First-principles data

We ran rev-vdW-DF2 on adsorbed F atom on Co(0001) (remark: this method missed its lab check on binding energies) and found that its free energy of adsorption with harmonic vibrational contributions at 200 °C and 10 Pa is -3.39 eV, its free energy of adsorption with harmonic vibrational contributions at 300 °C and 10 Pa is -3.18 eV and its free energy of adsorption with harmonic vibrational contributions at 400 °C and 10 Pa is -2.97 eV.
We ran r²SCAN+rVV10//rev-vdW-DF2 on AlCl3 adsorbed on Al/Sc-terminated Al3Sc(111) (remark: the same calculation in rev-vdW-DF2 missed its lab check on binding energies) and found that its free energy of adsorption with harmonic vibrational contributions at 200 °C and 10 Pa is -0.65 eV, its free energy of adsorption with harmonic vibrational contributions at 300 °C and 10 Pa is -0.42 eV and its free energy of adsorption with harmonic vibrational contributions at 400 °C and 10 Pa is -0.18 eV.